Relaxed structures from a DFT study of Cu on Ga's site at the Ga core of the 30° Shockley partial in GaSb (F-43m)

They can include metastable forms and reference structures, such as a clean host or a free molecule. Learned potentials proposed many of the starting structures, and made any amorphous part.

The defect in the dipole's cell (CuGa287Sb288, charge -2), relaxed in r2SCAN:
576
Lattice="23.1983 -21.2788 1.0439 21.9976 21.2788 -0.9209 0 0 17.3492" pbc="T T T"
Sb 13.517 10.186 -0.388
Ga 31.086 11.057 -0.312
Sb 18.609 6.639 -0.196
Sb 26.145 6.616 -0.161
Ga 21.123 7.509 -0.161
Ga 28.653 7.481 -0.22
Sb 28.603 10.14 -0.226
Sb 21.092 10.166 -0.175
Ga 23.602 11.041 -0.17
Ga 16.045 11.059 -0.249
Sb 16.07 13.723 -0.22
Ga 26.098 14.583 -0.164
Sb 23.711 3.085 -0.075
Ga 18.674 3.985 -0.125
Ga 26.21 3.96 -0.101
Sb 23.597 13.7 -0.132
Ga 18.594 14.6 -0.144
Sb 26.122 17.241 -0.085
Sb 18.657 17.257 -0.057
Ga 21.18 18.155 -0.027
Sb 14.019 -0.481 0.15
Ga 23.831 0.432 0.053
Ga 16.462 0.451 0.059
Ga 14.036 -3.145 0.305
Ga 29.058 -3.085 0.265
Sb 31.691 -7.494 0.433
Sb 34.224 -3.863 0.433
Ga 11.61 -6.832 0.502
Ga 34.209 -6.545 0.534
Sb 11.628 -4.216 0.509
Sb 9.079 -7.587 0.641
Ga 6.609 -3.131 0.772
Ga 36.772 -3.017 0.926
Sb 6.65 -0.452 0.934
Ga 4.214 0.482 1.046
Sb 44.594 -0.457 1.18
Ga 42.116 0.448 1.242
Sb 4.566 3.124 1.304
Sb 36.918 -0.377 1.4
Ga 7.12 3.992 1.374
Sb 7.178 6.654 1.478
Ga 37.237 4.021 1.633
Sb 37.329 6.672 1.637
Sb 34.749 3.221 1.707
Ga 9.714 7.507 1.691
Ga 32.402 7.542 1.731
Sb 12.36 3.048 1.832
Sb 32.342 10.187 1.828
Ga 12.256 11.107 1.753
Ga 14.867 3.979 1.949
Sb 14.812 6.639 1.863
Sb 29.917 6.611 1.934
Sb 17.314 10.179 1.934
Ga 27.354 11.027 1.948
Sb 10.369 -0.674 2.005
Ga 29.97 3.939 1.95
Sb 22.381 6.623 2.017
Ga 17.333 7.519 1.957
Ga 24.889 7.495 2.005
Sb 24.85 10.152 1.995
Ga 19.832 11.053 1.99
Sb 19.843 13.712 2.028
Sb 27.336 13.681 1.985
Ga 22.355 14.594 2.047
Sb 32.531 -0.414 2.126
Sb 19.943 3.093 2.069
Sb 27.469 3.09 2.074
Ga 22.447 3.969 2.08
Sb 22.403 17.252 2.135
Ga 24.91 18.15 2.112
Sb 25.132 -0.454 2.214
Ga 20.097 0.443 2.243
Ga 27.625 0.438 2.168
Ga 22.755 -17.269 2.346
Sb 17.609 -0.448 2.289
Ga 12.736 0.44 2.263
Sb 20.254 -18.165 2.376
Sb 22.825 -14.612 2.427
Ga 25.335 -13.726 2.44
Ga 22.823 -6.643 2.439
Sb 22.767 -3.988 2.37
Ga 17.752 -3.102 2.396
Ga 25.269 -3.105 2.373
Ga 17.816 -13.725 2.491
Sb 17.843 -11.07 2.518
Sb 25.364 -11.067 2.472
Ga 20.338 -10.183 2.473
Ga 27.878 -10.183 2.519
Sb 20.323 -7.528 2.455
Sb 27.875 -7.524 2.492
Ga 15.31 -6.664 2.536
Sb 15.272 -4.008 2.483
Sb 30.355 -3.97 2.473
Ga 32.862 -3.022 2.528
Ga 30.39 -6.627 2.574
Ga 10.338 -3.265 2.615
Sb 32.94 -11.091 2.684
Ga 12.844 -10.228 2.656
Sb 12.834 -7.583 2.695
Sb 35.476 -7.493 2.738
Ga 34.81 0.775 2.661
Ga 7.829 -6.717 2.827
Sb 7.842 -4.072 2.887
Ga 38.01 -6.644 2.981
Ga 8.113 0.454 2.993
Sb 38.063 -3.985 3.066
Ga 40.611 -3.122 3.166
Sb 3.052 -0.459 3.219
Ga 0.578 0.455 3.283
Sb 40.883 -0.468 3.397
Ga 38.413 0.402 3.495
Sb 8.432 3.071 3.528
Sb 38.534 3.089 3.722
Ga 36.098 7.537 3.829
Ga 10.998 3.889 3.923
Ga 33.679 4.135 3.93
Sb 10.994 6.58 3.893
Sb 33.58 6.753 3.954
Ga 13.515 7.507 4.005
Sb 13.517 10.186 3.95
Ga 31.101 11.047 4.015
Sb 31.224 3.103 4.143
Sb 18.602 6.632 4.143
Ga 28.657 7.499 4.094
Sb 28.606 10.156 4.108
Ga 16.042 11.066 4.091
Sb 16.06 13.731 4.122
Sb 16.151 3.093 4.162
Ga 18.667 3.975 4.217
Ga 26.208 3.963 4.23
Sb 26.153 6.62 4.172
Ga 21.117 7.507 4.177
Sb 21.092 10.164 4.16
Ga 23.603 11.044 4.166
Sb 23.608 13.704 4.202
Ga 18.586 14.599 4.2
Ga 26.113 14.589 4.171
Sb 26.159 17.251 4.249
Ga 31.289 0.427 4.307
Sb 23.713 3.087 4.261
Sb 18.64 17.256 4.294
Ga 21.16 18.152 4.318
Sb 21.392 -0.45 4.398
Sb 28.816 -0.448 4.392
Ga 16.293 0.447 4.428
Ga 23.879 0.436 4.373
Sb 23.997 -18.16 4.507
Ga 26.517 -17.26 4.524
Ga 21.506 -3.103 4.529
Sb 13.792 -0.475 4.545
Ga 19.013 -17.278 4.57
Sb 19.074 -14.619 4.638
Sb 26.591 -14.603 4.612
Ga 21.57 -13.729 4.605
Sb 21.593 -11.07 4.638
Ga 24.098 -10.183 4.637
Sb 24.085 -7.527 4.618
Ga 19.07 -6.648 4.626
Ga 26.595 -6.646 4.645
Sb 19.015 -3.994 4.562
Sb 26.544 -3.992 4.566
Ga 14.008 -3.126 4.646
Ga 29.052 -3.09 4.605
Ga 29.115 -13.721 4.679
Sb 29.154 -11.057 4.702
Ga 16.594 -10.192 4.697
Sb 16.578 -7.539 4.69
Sb 14.113 -11.101 4.79
Ga 31.68 -10.17 4.825
Sb 31.697 -7.495 4.768
Ga 11.547 -6.656 4.848
Sb 34.245 -3.869 4.766
Ga 34.219 -6.551 4.868
Sb 11.522 -3.983 4.863
Sb 9.072 -7.58 4.979
Ga 6.671 -3.144 5.104
Ga 36.817 -3.072 5.244
Sb 6.918 -0.476 5.21
Ga 34.896 0.696 5.165
Ga 4.418 0.454 5.336
Sb 44.512 -0.458 5.551
Ga 42.033 0.449 5.628
Sb 4.596 3.112 5.629
Sb 37.185 -0.459 5.686
Ga 7.136 3.984 5.692
Sb 7.19 6.649 5.802
Ga 37.34 4.046 5.911
Sb 37.354 6.688 5.983
Ga 9.722 7.506 6.021
Sb 34.87 3.194 6.069
Ga 12.256 11.108 6.09
Sb 12.319 3.029 6.188
Sb 14.799 6.623 6.205
Ga 32.369 7.555 6.164
Sb 32.34 10.197 6.182
Ga 14.845 3.956 6.294
Ga 29.958 3.972 6.295
Sb 29.888 6.631 6.273
Ga 17.323 7.509 6.294
Ga 24.89 7.496 6.338
Sb 17.31 10.17 6.268
Sb 24.848 10.151 6.332
Ga 19.831 11.046 6.326
Ga 27.35 11.023 6.288
Sb 27.329 13.676 6.33
Sb 32.746 -0.371 6.421
Sb 19.947 3.093 6.405
Sb 27.464 3.089 6.408
Ga 22.45 3.969 6.418
Sb 22.383 6.624 6.352
Sb 19.847 13.705 6.361
Ga 22.359 14.592 6.379
Ga 24.92 18.155 6.436
Ga 20.124 0.443 6.54
Sb 22.413 17.251 6.461
Sb 17.643 -0.454 6.56
Sb 25.098 -0.456 6.578
Ga 27.579 0.436 6.55
Sb 20.251 -18.165 6.721
Ga 22.755 -17.267 6.691
Sb 22.765 -3.989 6.713
Ga 17.753 -3.108 6.72
Ga 25.267 -3.106 6.714
Sb 22.822 -14.61 6.767
Ga 17.843 -13.716 6.823
Ga 25.331 -13.716 6.78
Sb 25.366 -11.058 6.809
Ga 20.343 -10.181 6.813
Sb 20.322 -7.526 6.8
Sb 27.885 -7.514 6.828
Ga 22.822 -6.643 6.781
Sb 15.274 -4.015 6.802
Sb 30.376 -3.952 6.807
Ga 12.567 0.423 6.763
Sb 17.848 -11.063 6.859
Ga 27.882 -10.174 6.858
Ga 15.316 -6.671 6.861
Ga 30.405 -6.614 6.908
Ga 32.892 -3.002 6.852
Sb 32.943 -11.093 7.021
Ga 12.849 -10.237 6.958
Sb 12.836 -7.592 6.958
Sb 35.472 -7.493 7.081
Ga 10.306 -3.259 7.141
Ga 7.822 -6.728 7.171
Ga 38.004 -6.643 7.333
Sb 7.817 -4.086 7.262
Sb 38.047 -3.982 7.436
Ga 40.591 -3.112 7.518
Sb 3.109 -0.452 7.479
Ga 7.939 0.481 7.499
Ga 0.633 0.456 7.561
Sb 10.29 -0.666 7.753
Sb 40.774 -0.451 7.793
Ga 38.286 0.481 7.935
Sb 8.393 3.094 7.885
Sb 38.514 3.14 8.078
Sb 10.984 6.586 8.235
Ga 36.107 7.548 8.179
Ga 10.976 3.9 8.273
Ga 33.654 3.994 8.294
Sb 33.622 6.655 8.302
Ga 13.509 7.508 8.343
Sb 13.517 10.185 8.287
Sb 28.598 10.146 8.449
Ga 16.045 11.058 8.426
Ga 31.084 11.053 8.361
Sb 16.167 3.089 8.497
Sb 31.179 3.12 8.49
Ga 18.671 3.984 8.55
Sb 18.608 6.638 8.478
Sb 26.139 6.619 8.513
Ga 21.122 7.51 8.513
Ga 28.641 7.49 8.455
Sb 21.091 10.166 8.499
Ga 23.6 11.042 8.505
Sb 16.071 13.721 8.456
Sb 23.596 13.7 8.543
Ga 18.596 14.597 8.531
Ga 26.097 14.583 8.511
Ga 31.408 0.478 8.564
Sb 23.714 3.084 8.6
Ga 26.214 3.964 8.575
Sb 26.122 17.241 8.591
Sb 18.66 17.254 8.619
Ga 21.183 18.153 8.648
Sb 21.341 -0.45 8.749
Sb 28.911 -0.441 8.695
Ga 23.833 0.431 8.73
Ga 16.461 0.451 8.733
Sb 24.016 -18.161 8.836
Ga 26.533 -17.262 8.85
Sb 14.018 -0.482 8.824
Ga 19.018 -17.274 8.913
Sb 26.598 -14.605 8.94
Ga 21.572 -13.727 8.946
Sb 19.001 -3.99 8.902
Sb 26.554 -3.983 8.902
Ga 21.495 -3.103 8.868
Ga 29.067 -3.088 8.939
Sb 19.073 -14.614 8.983
Ga 29.123 -13.731 9.01
Sb 21.598 -11.068 8.976
Sb 29.156 -11.064 9.037
Ga 16.586 -10.195 9.039
Ga 24.102 -10.181 8.976
Sb 16.562 -7.539 9.031
Sb 24.093 -7.524 8.955
Ga 19.056 -6.646 8.966
Ga 26.604 -6.639 8.981
Ga 14.035 -3.146 8.98
Sb 14.091 -11.076 9.132
Sb 31.691 -7.496 9.108
Sb 34.227 -3.869 9.109
Ga 31.679 -10.173 9.161
Ga 11.61 -6.834 9.176
Ga 34.211 -6.552 9.21
Sb 11.627 -4.217 9.184
Sb 9.079 -7.59 9.315
Ga 6.608 -3.129 9.447
Ga 36.777 -3.028 9.6
Sb 6.65 -0.45 9.609
Ga 4.213 0.482 9.721
Sb 44.602 -0.46 9.855
Ga 42.126 0.444 9.919
Sb 4.566 3.124 9.98
Ga 7.121 3.992 10.05
Sb 36.936 -0.387 10.069
Sb 7.178 6.654 10.153
Ga 37.316 4.041 10.291
Sb 37.346 6.684 10.337
Ga 9.714 7.506 10.366
Ga 12.256 11.106 10.428
Sb 12.359 3.048 10.506
Sb 34.832 3.216 10.497
Sb 14.812 6.639 10.537
Ga 32.377 7.544 10.488
Sb 32.342 10.189 10.504
Ga 14.866 3.979 10.624
Sb 29.895 6.626 10.618
Ga 17.333 7.519 10.631
Sb 17.314 10.178 10.61
Ga 27.351 11.027 10.629
Sb 10.368 -0.674 10.68
Sb 19.941 3.092 10.741
Sb 27.473 3.089 10.75
Ga 29.969 3.967 10.702
Sb 22.38 6.623 10.691
Ga 24.887 7.497 10.685
Sb 24.849 10.153 10.67
Ga 19.832 11.053 10.666
Sb 19.842 13.711 10.704
Sb 27.335 13.682 10.66
Ga 22.355 14.594 10.723
Sb 32.519 -0.425 10.818
Ga 22.445 3.968 10.754
Sb 22.403 17.252 10.811
Ga 24.91 18.15 10.788
Sb 25.135 -0.451 10.89
Ga 12.735 0.439 10.937
Ga 20.096 0.443 10.918
Ga 27.632 0.436 10.855
Ga 22.768 -17.268 11.019
Sb 22.769 -3.987 11.045
Sb 17.608 -0.45 10.963
Sb 20.27 -18.169 11.052
Sb 22.829 -14.612 11.104
Ga 25.338 -13.724 11.115
Sb 25.365 -11.066 11.147
Ga 20.342 -10.181 11.148
Sb 20.325 -7.526 11.131
Ga 22.825 -6.641 11.114
Ga 17.751 -3.104 11.07
Ga 25.272 -3.103 11.05
Ga 17.837 -13.719 11.169
Sb 17.847 -11.066 11.197
Ga 27.88 -10.182 11.193
Sb 27.876 -7.524 11.167
Ga 15.31 -6.667 11.212
Ga 30.391 -6.629 11.25
Sb 15.27 -4.01 11.157
Sb 30.354 -3.971 11.153
Ga 32.864 -3.038 11.206
Ga 12.849 -10.234 11.34
Ga 10.337 -3.264 11.29
Ga 34.819 0.704 11.345
Sb 32.941 -11.092 11.36
Sb 12.832 -7.587 11.369
Sb 35.476 -7.494 11.416
Ga 7.828 -6.716 11.5
Sb 7.841 -4.072 11.56
Ga 38.011 -6.646 11.657
Sb 38.063 -3.987 11.745
Ga 8.112 0.455 11.668
Ga 40.613 -3.124 11.841
Sb 3.052 -0.459 11.895
Ga 0.578 0.455 11.961
Sb 40.89 -0.472 12.07
Ga 38.422 0.398 12.168
Sb 8.432 3.071 12.204
Sb 38.544 3.084 12.402
Ga 36.102 7.537 12.536
Ga 10.998 3.888 12.598
Sb 10.994 6.579 12.568
Sb 13.517 10.185 12.626
Ga 33.684 4.139 12.703
Sb 33.584 6.756 12.675
Ga 13.515 7.507 12.68
Ga 31.101 11.048 12.7
Sb 16.151 3.093 12.836
Sb 18.602 6.631 12.817
Sb 26.152 6.618 12.849
Ga 28.656 7.499 12.806
Sb 21.092 10.164 12.836
Sb 28.605 10.155 12.786
Ga 23.602 11.044 12.843
Ga 16.042 11.066 12.766
Sb 16.06 13.731 12.798
Ga 26.113 14.589 12.847
Sb 23.712 3.087 12.931
Sb 31.228 3.108 12.862
Ga 18.667 3.975 12.891
Ga 26.209 3.961 12.915
Ga 21.117 7.507 12.853
Sb 23.607 13.704 12.878
Ga 18.585 14.6 12.876
Sb 26.159 17.251 12.924
Ga 31.297 0.432 13.01
Sb 18.638 17.257 12.972
Ga 21.158 18.153 12.993
Sb 21.393 -0.45 13.071
Sb 28.821 -0.444 13.079
Ga 16.293 0.447 13.102
Ga 23.88 0.436 13.051
Sb 23.997 -18.16 13.186
Ga 19.019 -17.278 13.236
Ga 26.517 -17.26 13.201
Sb 19.015 -3.994 13.236
Sb 26.545 -3.99 13.242
Ga 21.506 -3.103 13.204
Sb 13.792 -0.475 13.219
Sb 19.075 -14.619 13.321
Sb 26.591 -14.603 13.288
Ga 21.571 -13.729 13.281
Sb 21.594 -11.069 13.314
Ga 24.098 -10.183 13.311
Sb 24.086 -7.527 13.293
Ga 19.07 -6.648 13.301
Ga 26.596 -6.645 13.321
Ga 14.008 -3.126 13.32
Ga 29.053 -3.088 13.286
Ga 29.115 -13.721 13.354
Sb 29.154 -11.056 13.377
Ga 16.595 -10.191 13.378
Sb 16.579 -7.539 13.366
Sb 31.697 -7.494 13.445
Sb 34.242 -3.867 13.447
Sb 14.114 -11.101 13.475
Ga 31.68 -10.17 13.5
Ga 11.547 -6.656 13.523
Ga 34.218 -6.549 13.544
Sb 11.522 -3.983 13.536
Sb 9.072 -7.579 13.651
Ga 6.67 -3.144 13.778
Ga 34.921 0.778 13.849
Ga 36.814 -3.062 13.917
Sb 6.918 -0.476 13.886
Ga 4.417 0.454 14.012
Sb 44.508 -0.457 14.227
Ga 42.027 0.45 14.308
Sb 4.594 3.112 14.306
Sb 37.178 -0.45 14.354
Ga 7.135 3.984 14.367
Sb 7.189 6.649 14.477
Ga 37.278 4.023 14.566
Sb 37.344 6.672 14.684
Ga 9.721 7.506 14.696
Ga 12.255 11.11 14.765
Sb 12.321 3.029 14.863
Sb 34.824 3.21 14.853
Sb 14.8 6.623 14.88
Ga 32.396 7.559 14.917
Sb 17.31 10.171 14.943
Sb 32.34 10.2 14.859
Ga 29.968 3.949 15.05
Ga 14.847 3.955 14.969
Sb 22.384 6.624 15.026
Sb 29.909 6.617 14.957
Ga 17.323 7.509 14.969
Ga 24.892 7.494 15.018
Sb 24.849 10.15 15.007
Ga 19.831 11.046 15.001
Ga 27.352 11.022 14.969
Sb 19.847 13.705 15.036
Sb 27.33 13.676 15.004
Sb 32.772 -0.343 15.111
Sb 19.949 3.093 15.078
Sb 27.464 3.089 15.085
Ga 22.452 3.969 15.091
Ga 22.359 14.593 15.054
Sb 22.412 17.252 15.136
Ga 24.919 18.156 15.111
Sb 17.644 -0.453 15.234
Ga 20.124 0.444 15.214
Ga 27.578 0.438 15.237
Sb 25.098 -0.458 15.253
Sb 20.238 -18.163 15.4
Ga 22.745 -17.267 15.365
Sb 22.819 -14.61 15.444
Sb 22.763 -3.99 15.387
Ga 17.755 -3.106 15.394
Ga 25.264 -3.107 15.39
Ga 12.568 0.423 15.438
Ga 17.825 -13.721 15.502
Ga 25.328 -13.717 15.455
Sb 17.846 -11.067 15.538
Sb 25.364 -11.059 15.484
Ga 20.339 -10.182 15.488
Ga 27.881 -10.173 15.533
Sb 20.321 -7.527 15.475
Sb 27.885 -7.513 15.504
Ga 15.317 -6.667 15.537
Ga 22.82 -6.644 15.456
Sb 15.275 -4.012 15.476
Sb 30.378 -3.947 15.486
Ga 32.888 -2.976 15.526
Ga 12.846 -10.23 15.643
Sb 12.838 -7.587 15.632
Ga 30.404 -6.61 15.583
Sb 32.942 -11.093 15.695
Sb 35.47 -7.491 15.756
Ga 7.823 -6.729 15.846
Ga 10.307 -3.26 15.815
Sb 7.818 -4.087 15.935
Ga 38.002 -6.638 16.007
Sb 38.041 -3.977 16.111
Ga 40.585 -3.106 16.193
Sb 3.106 -0.452 16.154
Ga 0.629 0.456 16.237
Ga 7.939 0.481 16.174
Sb 10.29 -0.667 16.427
Sb 40.757 -0.445 16.468
Ga 38.268 0.502 16.613
Sb 8.393 3.094 16.56
Sb 38.476 3.158 16.755
Ga 10.976 3.9 16.947
Cu 33.655 4.004 16.939
Sb 10.984 6.586 16.909
Ga 36.035 7.554 16.854
Sb 33.63 6.519 16.975
Ga 13.509 7.508 17.018
Ga 31.395 0.546 17.236
Sb 16.17 3.09 17.172
Sb 31.311 3.173 17.171
Sb 21.34 -0.449 17.423
Sb 28.92 -0.441 17.371
Sb 24.007 -18.16 17.512
Ga 26.526 -17.262 17.525
Ga 21.495 -3.101 17.542
Ga 18.985 -17.277 17.589
Sb 26.596 -14.605 17.615
Ga 21.562 -13.73 17.621
Sb 24.09 -7.528 17.629
Ga 19.057 -6.641 17.641
Sb 19.002 -3.986 17.576
Sb 26.55 -3.988 17.576
Sb 19.064 -14.617 17.658
Ga 29.122 -13.731 17.684
Sb 21.594 -11.071 17.651
Sb 29.155 -11.063 17.711
Ga 16.583 -10.186 17.713
Ga 24.098 -10.184 17.651
Sb 16.566 -7.532 17.706
Ga 26.599 -6.642 17.656
Sb 14.096 -11.071 17.808
Ga 31.679 -10.171 17.835
